Computed values

formula & symmetry & theory & ΔE$_f$ [eV per atom] & experimental value \\
\hline
TiZrPb$_2$O$_6$ & P4mm & PBE0 & -2.48 & - \\
Mg$_8$Dy$_3$ & R$\bar{3}$m & r2SCAN+rVV10 & -0.07 & - \\
BaSbO$_2$Cl & Cmcm & r2SCAN+rVV10 & -2.39 & - \\
Mo$_2$CuTmO$_8$ & C2/c & DFT-r2SCAN & -2.36 & - \\
Rb2S5 & P212121 & r2SCAN+rVV10 & -0.74 & - \\
Cu3Ga3SiTe8 & P-4 & DFT-HSE06 & -0.36 & - \\
Al$_6$MoZr & P4/mmm & DFT-r2SCAN & -0.41 & - \\
Cu$_2$La$_4$O & I4/mmm & DFT-r2SCAN & -0.93 & - \\
Hf$_3$ScO & Pm$\bar{3}$m & DFT-r2SCAN & -1.05 & - \\
Cd$_3$MgSe$_4$ & I$\bar{4}$2m & DFT-HSE06 & -0.92 & - \\
Ru$_2$EuCP & Cmcm & DFT-r2SCAN & -0.62 & - \\
Sc2RuIn & P4/mmm & DFT-r2SCAN & -0.66 & - \\
thortveitite-type In$_2$Si$_2$O$_7$ & - & DFT-r2SCAN & -2.51 & - \\
Ta2CoSi2 & C2/m & DFT-r2SCAN & -0.60 & - \\
Cd$_2$RhSr & Cmcm & DFT-r2SCAN & -0.36 & - \\
cubic MoBaO$_3$ & - & DFT-PBEsol & -2.52 & formation enthalpy = -289 kcal/mol (298 K) \\